Calculated properties

Calculations on chemisorbed oxygen on W(110) dosed at 300 K with 10 L of O₂ with kinetic Monte Carlo on BEEF-vdW (VASP) yield an oxygen surface coverage of 0.81 ML.